DFT results

When MnAl2S2Se2 (space group P1) is calculated with hybrid DFT (HSE06), the calculated Eg is 3.36 eV.

We ran hybrid DFT (HSE06) on ordered Si0.5Sn0.5 (space group P-6m2) (under biaxial strain of -2% in the (0001) plane) and found that its calculated Eg is 0.64 eV.

We ran r2SCANh on RbTl2NbSe4 (space group I-42m) (at 3 GPa) and found that its calculated Eg is 2.44 eV.

When ordered W0.5Mo0.5Pt (space group Cmmm) is calculated with PBEsol+DMFT, the calculated Eg is 0.00 eV.

We ran hybrid DFT (HSE06) on Y2Rh3Si (space group R-3m) and found that its calculated Eg is 0.00 eV.

When ZrTiAgIn (space group P4mm) (same cell size and shape as ZrTiCuIn) is calculated with hybrid DFT (HSE06), the calculated Eg is 0.00 eV.

When LiYSe2 (space group R-3m) is calculated with LDA+SOC, the calculated Eg is 1.22 eV.

When W4SeTe7 (space group Cm) (+1.6% uniaxial strain along [001]) is calculated with DFT (LDA), the calculated Eg is 0.72 eV.